DFT results

We ran SevenNet-l3i5 (machine-learned potential) on AgNi2SbTe4 (space group I-42m) and found that its formation energy per atom is -0.1 eV atom⁻¹. When TaSn3Se8 (space group P-3m1) is calculated with vdW-DF-cx (remark: doubtful: it includes the strain energy of another functional's geometry), the formation energy per atom is -0.5 eV atom⁻¹. We ran PBEsol on Sn3Bi (space group I-42d) and found that its formation energy per atom is 0.0 eV atom⁻¹. We ran MACE-MPA-0 (machine-learned potential) on lead diselenide (PbSe2) (space group Pnma) (remark: doubtful: it relaxed to a cell whose proportions differ from the given one's by over 8%) and found that its formation energy per atom is -0.3 eV atom⁻¹. We ran mBEEF on MgLa2NbO6 (space group R-3) (remark: doubtful: it includes the strain energy of another functional's geometry) and found that its formation energy per atom is -3.3 eV atom⁻¹. When Ir7Ni2 (space group P-31m) is calculated with MACE-MPA-0 (machine-learned potential), the formation energy per atom is 0.0 eV atom⁻¹. We ran r2SCAN+D3(BJ) on CFN (space group Pmmn) and found that its formation energy per atom is -0.1 eV atom⁻¹. When SrAl2TiO6 (space group R32) is calculated with LDA, the formation energy per atom is -3.2 eV atom⁻¹. We ran r2SCAN on SnZnSSe (space group R3m) (remark: doubtful: it includes the strain energy of another functional's geometry) and found that its formation energy per atom is -0.5 eV atom⁻¹. When GaAl4P2As3 (space group I-4m2) is calculated with PBEsol+D3(BJ), the formation energy per atom is -0.4 eV atom⁻¹. When PbNiC2O6 (space group R-3m) is calculated with HSE06 (remark: doubtful: it includes the strain energy of another functional's geometry), the formation energy per atom is -1.4 eV atom⁻¹. When Mg3Sn2ZnO6 (space group P4mm) is calculated with r2SCAN (remark: doubtful: it includes the strain energy of another functional's geometry), the formation energy per atom is -1.9 eV atom⁻¹. When RbInS2 (space group R-3m) is calculated with PET-OMat-S (machine-learned potential), the formation energy per atom is -0.9 eV atom⁻¹. When alpha-gallia (space group R-3c) is calculated with WC (remark: doubtful: it includes the strain energy of another functional's geometry), the formation energy per atom is -1.9 eV atom⁻¹. In the lab, Ga2O3 (C2/m) shows a formation enthalpy of -1083.5 kJ/mol (298 K). When Hf4CN (space group Cmmm) is calculated with HSE06 (remark: doubtful: it includes the strain energy of another functional's geometry), the formation energy per atom is -1.1 eV atom⁻¹. We ran r2SCAN+rVV10 on NaF2H (space group R-3m) and found that its formation energy per atom is -2.4 eV atom⁻¹. In the lab, NaF2H (R-3m) shows a formation enthalpy of -922 kJ/mol, or -2.39 eV/atom (trigonal, 298 K). We ran r2SCAN on Zr2Ta3Cr (space group R-3m) and found that its formation energy per atom is 0.1 eV atom⁻¹. We ran SevenNet-0+D3(BJ) (machine-learned potential) on AgHg2GaS2Se2 (space group Cm) and found that its formation energy per atom is -0.3 eV atom⁻¹. When C16H8N2 (space group P-1) is calculated with optB86b-vdW (remark: doubtful: it includes the strain energy of another functional's geometry), the formation energy per atom is 0.1 eV atom⁻¹. We ran r2SCAN on indium sesquioxide (In2O3) (space group Cmcm) and found that its formation energy per atom is -1.7 eV atom⁻¹. When In2O3 (Ia-3) is measured, the formation enthalpy is -930.9 kJ/mol, or -1.93 eV/atom (298 K). We ran r2SCAN on PbGe2SeTe2 (space group Cm) and found that its formation energy per atom is -0.2 eV atom⁻¹. We ran r2SCAN+SOC on CSi3 (space group P-4m2) (remark: doubtful: it includes the strain energy of another functional's geometry) and found that its formation energy per atom is 0.2 eV atom⁻¹. We ran PBEsol on NiPtSe2 (space group Pnnm) and found that its formation energy per atom is -0.2 eV atom⁻¹. We ran HSE06 on Zr2Nb2Si3 (space group C2/m) and found that its formation energy per atom is -0.6 eV atom⁻¹. When C4H9Sb7 (space group P21/m) is calculated with SevenNet-0 (machine-learned potential) (remark: doubtful: it includes the strain energy of another functional's geometry), the formation energy per atom is 0.2 eV atom⁻¹. When Ta2MnPd9 (space group P4/mmm) is calculated with PET-OMat-S (machine-learned potential), the formation energy per atom is -0.4 eV atom⁻¹. When CuIn3P2Te2 (space group P-4m2) is calculated with PBEsol, the formation energy per atom is -0.2 eV atom⁻¹. When WRu4Ag3 (space group I4/mmm) is calculated with PBEsol, the formation energy per atom is 0.5 eV atom⁻¹. When ZrNiSi2 (space group Pmn21) is calculated with PBEsol, the formation energy per atom is -0.7 eV atom⁻¹. We ran r2SCAN on H4SnNI3 (space group R3) and found that its formation energy per atom is -0.6 eV atom⁻¹. When Ru2O2BrCl3 (space group C2) is calculated with vdW-DF-cx (remark: doubtful: it includes the strain energy of another functional's geometry), the formation energy per atom is -0.9 eV atom⁻¹. When MnCo4Ga5 (space group P4/mmm) is calculated with AM05 (remark: doubtful: it includes the strain energy of another functional's geometry), the formation energy per atom is -0.3 eV atom⁻¹.